Computed values

We ran r²SCAN on ordered Ga₀.₅Al₁.₅O₃ in R32, no. 155 and found that its enthalpy of formation is -3.0 eV per atom.
We ran r2SCAN+U on Y2Cu2O5 in I41/amd and found that its maximum local magnetic moment is 0.61 μB, its magnetization is 0.00 T and its energy change from FM to the most stable non-FM ordering is -47 meV per magnetic atom.
We ran r2SCAN+rVV10 on ScTi₃Sb₄ in P3̄m1, no. 164 and found that its mean atomic volume is 23 Å^3/atom.
We ran r²SCAN on MgAlGeN₃ in Pna2₁, no. 33 and found that its mean atomic volume is 11 Å^3/atom.
When spinel CoRh₂O₄ is calculated with r2SCAN+U, the enthalpy of formation is -1.1 eV per atom.
We ran r²SCAN on Ga₂Ge₃N₄ in P1̄, no. 2 and found that its mean atomic volume is 14 Å^3/atom.
When Fe₂Ru₄AlGe in R3̄m, no. 166 is calculated with r²SCAN (remark: the magnetic order is undecided), the net magnetization is 0.9 Bohr magnetons per atom.
We ran r2SCAN+U on Na4FeOsW2O12 in P-1 and found that its net moment per magnetic atom from an unconstrained noncollinear calculation is 0.00 μB.